Calculated properties

Within ωB97M-V//r2SCAN+rVV10, CO2 on an a-HfO2 slab with a surface density of 6.7 F per nm² (non-dissociative adsorption, θ = 0.84 nm⁻²) (remark: not checked against measurements; one small patch, and a learned potential made the glass; the surface is metastable, as it has a lower form; a bond of the surface opens) is found to have an adsorption energy (negative if bound) of -0.59 eV.

(benzene)(1,3-cyclohexadiene)ruthenium adsorbed on bare W(110) (non-dissociative adsorption, θ = 0.88 nm⁻²) was studied in r2SCAN+rVV10 (remark: this method missed its lab check; partly dissociated, with a bond stretched by over 18%), where its adsorption energy (negative if bound) equals -5.85 eV.

SiH2Cl2 on the unpassivated, W-terminated (0001) surface of WC (non-dissociative adsorption, θ = 1.14 nm⁻²) was studied in rev-vdW-DF2 (remark: the same calculation in r2SCAN+rVV10 missed its lab check; at best metastable, as a reacted form is lower in r2SCAN+rVV10), where its adsorption energy (negative if bound) equals -2.78 eV.

Within RPBE//rev-vdW-DF2, I2/RhSi(011) (MnP-type, b < a < c setting, Si-terminated) with 17.7 F/nm² preadsorbed (A = 1.58 nm²) (remark: the same calculation in rev-vdW-DF2 missed its lab check on clean surfaces; the surface itself rearranges; an adsorbed state may be short-lived; only a state on top of the layer, and a chemisorbed one may have been missed; the layer has a lower arrangement that the search missed; may include a further rebuilding of the surface) is found to have an adsorption energy (negative if bound) of 0.12 eV.

Within RPBE//rev-vdW-DF2, the CH3CH2CH3 adsorbate on the Si/Ti-terminated Ti5Si3(0001) facet (remark: the same calculation in rev-vdW-DF2 missed its lab check; the program warned about an electronic state) is found to have an adsorption energy (negative if bound) of 0.24 eV and a formation energy (against CH4(g) and H2(g)) of 1.84 eV.

BF3 on an otherwise clean Cu(100) surface (non-dissociative adsorption, θ = 0.99 nm⁻²) was studied in r2SCAN+rVV10 (remark: this method missed its lab check), where its adsorption energy (negative if bound) equals -0.29 eV.

MoO2Cl2 on fluorinated MgO(111) whose bridging F density is 13.1 nm⁻² (non-dissociative adsorption, θ = 1.09 nm⁻²) was studied in r2SCAN+rVV10 (remark: not checked against measurements), where its adsorption energy (negative if bound) equals -0.37 eV.

Within rev-vdW-DF2, Al(CH3)3 adsorbed on Al-terminated γ-TiAl(110) precovered with 4.4 N(CH3)2 per nm² (A = 1.37 nm²) (remark: this method missed its lab check on clean surfaces; an adsorbed state may be short-lived; it may split as it lands) is found to have an adsorption energy (negative if bound) of -0.44 eV.

Within rev-vdW-DF2, SiI3N(C(CH3)(NCH3))(CH3) adsorbate on the Ni/Si-terminated NiSi (010) facet (Miller indices for b < a < c) (remark: this method missed its lab check; a lower, chelated state may have been missed) is found to have an adsorption energy (negative if bound) of -1.95 eV and a formation energy (against CH4(g), NH3(g), SiH4(g), HI(g) and H2(g)) of -0.12 eV.

Ru(EtCp)(dmpd) adsorbed on Ru(0001) precovered with 7.5 CO per nm² (1.59 nm² cell, dmpd: 2,4-dimethylpentadienyl) was studied in optB88-vdW//rev-vdW-DF2 (remark: the same calculation in rev-vdW-DF2 missed its lab check on clean surfaces), where its adsorption energy (negative if bound) equals -1.74 eV and its change in adsorption energy from the clean surface (positive if weaker) equals -0.25 eV.

H2O2 on the unhydroxylated, clean rutile SnO2(110) slab (non-dissociative adsorption, θ = 0.78 nm⁻²) was studied in HSE06-D3//r2SCAN+rVV10 (remark: depends on the slab's thickness; at best metastable, as a reacted form is lower in r2SCAN+rVV10), where its adsorption energy (negative if bound) equals -1.52 eV.

InMe3 adsorbed on hydroxylated monoclinic ZrO2(-111), with 2.3 terminal OH, 2.3 bridging OH and 2.3 H2O per nm² (coverage 0.75 per nm², intact) was studied in r2SCAN+rVV10 (remark: not checked against measurements; a bond of the surface opens), where its adsorption energy (negative if bound) equals -1.13 eV.

Within RPBE//rev-vdW-DF2, Rh(acac)(CO)2 adsorbed on Rh(211) precovered with 7.9 NH per nm² (1.78 nm² cell, acac: acetylacetonate) (remark: the same calculation in rev-vdW-DF2 missed its lab check on clean surfaces) is found to have an adsorption energy (negative if bound) of 0.01 eV.

TiBr4* on Si-terminated C54-TiSi2(111) with 8.8 preadsorbed CH3* per nm² (A = 1.36 nm²) was studied in rev-vdW-DF2 (remark: this method missed its lab check on clean surfaces; the surface itself rearranges; may include a further rebuilding of the surface), where its adsorption energy (negative if bound) equals -0.52 eV.

Within rev-vdW-DF2, Al(Me-amd)I2 on the Al-terminated NiAl(100) surface (Me-amd: N,N'-dimethylacetamidinate) (remark: this method missed its lab check; a bond is so stretched that an adsorbate may be little more than its pieces) is found to have an adsorption energy (negative if bound) of -3.68 eV and a formation energy (against Al(s), CH4(g), NH3(g), HI(g) and H2(g)) of -2.49 eV.

Pt(MeCp)Me3 adsorbed on θ-TaN(0001), with a full layer of NH in the places of the next N (coverage 1.12 per nm², intact) was studied in r2SCAN+rVV10 (remark: not checked against measurements; an idealized termination), where its adsorption energy (negative if bound) equals -0.75 eV.

Ti(OiPr)4 adsorbed on bare Cu2O(111) (non-dissociative adsorption, θ = 0.81 nm⁻²) was studied in RPBE-D3//r2SCAN+rVV10 (remark: not checked against measurements), where its adsorption energy (negative if bound) equals -3.29 eV.

Within r2SCAN+rVV10, Si2Cl6 on GaN(0001), top Ga atoms three-quarters OH-terminated and one-quarter H2O-terminated (non-dissociative adsorption, θ = 0.95 nm⁻²) (remark: not checked against measurements; partly dissociated, with a bond stretched by over 18%; the slab has an unscreened polarization field; the surface is metastable, as it has a lower form; at best metastable, as a reacted form is lower in r2SCAN+rVV10; a bond of the surface opens) is found to have an adsorption energy (negative if bound) of -0.98 eV.

the CH3/CoSi(100) adsorption system (Co/Si-terminated, 3.4 CO/nm² preadsorbed) (A = 1.17 nm²) was studied in r2SCAN+rVV10//rev-vdW-DF2 (remark: the same calculation in rev-vdW-DF2 missed its lab check on clean surfaces; the slab's lower magnetic state isn't used), where its adsorption energy (negative if bound) equals -2.45 eV and its change in adsorption energy from the clean surface (positive if weaker) equals -0.18 eV.

Within r2SCAN+rVV10, NH2 on clean anatase TiO2(001) (non-dissociative adsorption, θ = 0.78 nm⁻²) (remark: not checked against measurements; the real surface's reconstruction is left out; the surface is metastable, as it has a lower form; a bond of the surface opens) is found to have an adsorption energy (negative if bound) of -1.65 eV.

EtOH adsorbed on AlN(0001), with OH on three in four of the top Al atoms and H2O on the rest (non-dissociative adsorption, θ = 1.00 nm⁻²) was studied in RPBE-D3//r2SCAN+rVV10 (remark: not checked against measurements; the slab has an unscreened polarization field; the surface is metastable, as it has a lower form), where its adsorption energy (negative if bound) equals -0.63 eV.

Within optB88-vdW//rev-vdW-DF2, MoCl4* on NH-precovered Mo(321), 12.6 NH nm⁻² (A = 1.11 nm²) (remark: the same calculation in rev-vdW-DF2 missed its lab check on clean surfaces; it may split as it lands) is found to have an adsorption energy (negative if bound) of -4.73 eV.

the SiI3CH2CHCH2 adsorbate on the Co/Si-terminated CoSi2(110) facet was studied in rev-vdW-DF2 (remark: this method missed its lab check), where its adsorption energy (negative if bound) equals -1.74 eV and its formation energy (against CH4(g), SiH4(g), HI(g) and H2(g)) equals -0.94 eV.

Ni-terminated δ-Ni2Si(100) (axes b < a < c) precovered with 5.7 I per nm² with adsorbed atomic Cl (A = 1.05 nm²) was studied in RPBE//rev-vdW-DF2 (remark: the same calculation in rev-vdW-DF2 missed its lab check on clean surfaces), where its adsorption energy (negative if bound) equals -2.27 eV and its change in adsorption energy from the clean surface (positive if weaker) equals 0.81 eV.

Within rev-vdW-DF2//r2SCAN+rVV10, SiMe3Cl adsorbed on β-Si3N4(0001) with 6.0 Cl and 6.0 NH per nm² (coverage 0.67 per nm², intact) (remark: not checked against measurements) is found to have an adsorption energy (negative if bound) of -0.31 eV.

SiH2Cl2 adsorbed on OH-terminated Si(111), with one OH on each top Si atom (non-dissociative adsorption, θ = 0.87 nm⁻²) was studied in rev-vdW-DF2//r2SCAN+rVV10 (remark: not checked against measurements; an idealized termination), where its adsorption energy (negative if bound) equals -0.36 eV.

CH3NCH2* on Al-terminated D0₂₃ (tI16) ZrAl3(110) was studied in optB88-vdW//rev-vdW-DF2 (remark: the same calculation in rev-vdW-DF2 missed its lab check), where its adsorption energy (negative if bound) equals -1.64 eV and its formation energy (against CH4(g), NH3(g) and H2(g)) equals 1.41 eV.

Within r2SCAN+rVV10//rev-vdW-DF2, AlCl3 adsorbed on the Rh-precovered (15.8 nm⁻²), Al/Rh-terminated (110) surface of RhAl (A = 1.01 nm²) (remark: the same calculation in rev-vdW-DF2 missed its lab check on clean surfaces; an adsorbed state may be short-lived) is found to have an adsorption energy (negative if bound) of -2.88 eV.

Al-terminated θ-CuAl2(001) precovered with 2.2 acac per nm², with AlCl3 adsorbed (1.83 nm² cell, acac: acetylacetonate) was studied in RPBE//rev-vdW-DF2 (remark: the same calculation in rev-vdW-DF2 missed its lab check on clean surfaces; the surface itself rearranges; the layer rearranges into a lower form than its reference), where its adsorption energy (negative if bound) equals -0.50 eV.

acetic acid adsorbed on α-cristobalite SiO2(101) with 4.9 NH2 per nm² (non-dissociative adsorption, θ = 0.61 nm⁻²) was studied in RPBE-D3//r2SCAN+rVV10 (remark: not checked against measurements; the surface is metastable, as it has a lower form), where its adsorption energy (negative if bound) equals -0.72 eV.

Within r2SCAN+rVV10, SiMe3Cl adsorbed on bare tetragonal SrTiO3(001), SrO-ended (non-dissociative adsorption, θ = 0.83 nm⁻²) (remark: not checked against measurements; the real surface's reconstruction is left out; at best metastable, as a reacted form is lower in r2SCAN+rVV10) is found to have an adsorption energy (negative if bound) of -0.64 eV.

OH adsorbed on GaAs(110), with one OH on each top Ga and one H on each top As (coverage 0.74 per nm², intact) was studied in HSE06-D3//r2SCAN+rVV10 (remark: not checked against measurements; the surface is metastable, as it has a lower form; at best metastable, as a reacted form is lower in r2SCAN+rVV10; a bond of the surface opens), where its adsorption energy (negative if bound) equals -1.58 eV.